DFT results

r²SCAN+rVV10 gives normal spinel magnesium indium sulfide(100) (remark: may be polar) a surface energy σ of 0.89 J m⁻².